DFT results

## delafossite AgInO2 [R-3m], Ir substituting for In, 1 in 7
PBEsol results
substitution energy: 2.63 eV

## tetragonal BaCu2InS4 [I-42m, #121]
HSE06 results
remark: doubtful: the average over energy may be far from the value at the Fermi level itself, and can even change the other way
density of states within about 0.4 eV of the Fermi level: 0.282 states/eV per atom

## orthorhombic S3Sc2 [Fddd, #70]
PBEsol results
volume: 20.5 Å³ per atom

## monoclinic SeTe3W2 [P2/m, #10], free-standing 2D crystal, 4 layers
TASK results
ionization potential: 4.35 eV

## monoclinic Al2B3N6Sc [Cm, #8], O_N (site 3 of 6), 8.33% O
r2SCAN results
net spin moment of the cell: 1 μB
largest spin moment on one atom: 0.230 μB

## monoclinic GdS2(001) surface [P2_1/c, #14], 11.6 Å film
HISS results
electron affinity: 3.61 eV

## orthorhombic GeS2 [Fdd2, #43], Sn_S (site 1 of 3), 1 in 24
SOGGA11 results
remark: doubtful: it includes the strain energy of another functional's geometry
substitution energy: 1.26 eV

## monoclinic Cs3F6Ir [C2/m, #12]
PBEsol results
remark: doubtful
hole mass (harmonic mean over directions): 8.469 m_e

## CsF2 [I4/mmm], K substituting for Cs, 12.5% K
optB88-vdW results
density of states within about 0.4 eV of the Fermi level: 0.573 states/eV per atom

## tetragonal Al2CaSe4(100) surface [I422, #97], 11.2 Å film
HISS results
remark: doubtful: it includes the strain energy of another functional's geometry
surface energy: 0.17 J/m²

## Ge8S3SeTe4, free-standing 2D crystal
PBEsol results
mean distance to the nearest neighbour: 2.507 Å
height between the outermost atoms: 2.884 Å
lattice constant a: 8.404 Å
lattice constant b: 15.96 Å
mean distance from Se to its 3 nearest neighbours: 2.638 Å
mean distance from S to its 3 nearest neighbours: 2.479 Å

## monoclinic S3Ti [P2_1/m, #11], Hf_Ti, 1 in 8
LDA results
remark: doubtful: it includes the strain energy of another functional's geometry
substitution energy: -0.74 eV

## Mo3Se10W2, Te_Se (site 2 of 5) in a sheet, 1 in 20
LAK results
remark: doubtful
electron affinity: 3.62 eV

## Rb2TiBr4I2 [C2/m], (010) surface, 15.0 Å film
PBEsol results
electron affinity: 4.83 eV

## orthorhombic Ir3Pt3Rh2 [C222, #21]
LDA results
density of states within about 0.4 eV of the Fermi level: 1.292 states/eV per atom

## CsSnFBr2 [P21/m], (010) surface, 13.1 Å film
r2SCAN+D3(BJ)+SOC results
remark: doubtful: the cells may differ in a second way, such as a distortion that only some of them made, so their differences needn't come from the stated change
electron affinity: 2.22 eV

## Fe3Ga2 [R-3m], (10-11) surface, 16.7 Å film
EV93 results
net magnetic moment: 1.25 μB per atom

## tetragonal PdRh2S4 [I4_1/amd, #141], neutral Rh_S, 28-atom cell, from the pure elements
PBEsol results
formation energy: 3.53 eV

## trigonal Bi2O6Sr [P-31m, #162], Nb_Bi, 16.7% Nb
rev-vdW-DF2 results
calculated widest gap near the Fermi level: 1.579 eV
calculated gap between filled and empty levels: 1.579 eV
observed: undoped Bi2O6Sr (P-31m): optical gap 2.0 eV (diffuse reflectance)

## hexagonal CoSiV [P6_3mc, #186]
r2SCAN results
lattice constant a: 3.846 Å
lattice constant c: 5.686 Å
density: 6.290 g/cm³
mean distance to the nearest neighbour: 2.320 Å
shortest distance between two atoms: 2.284 Å

## rock salt PuSb
HSEsol results
remark: doubtful: the cells may be in different spin or electronic states, so their differences needn't come from the stated change
density of states within about 0.2 eV of the Fermi level: 1.364 states/eV per atom
spin polarisation near the Fermi level: 87.72 %
largest spin moment on one atom: 5.000 μB
observed: ordered moment 0.63 μB (for Pu)

## hexagonal NiRu3(11-20) surface [P-6m2, #187], 4.0 Å film
optB86b-vdW results
remark: doubtful: it includes the strain energy of another functional's geometry
surface energy: 3.35 J/m²

## tetragonal Al3HfIr4 [P4/mmm, #123]
MS0 results
density of states within about 0.4 eV of the Fermi level: 0.270 states/eV per atom

## hexagonal CuSe7SiY3 [P6_3, #173], neutral Li_i, 24-atom cell
HSE06 results
calculated widest gap near the Fermi level: 2.263 eV
calculated gap between filled and empty levels: 0.000 eV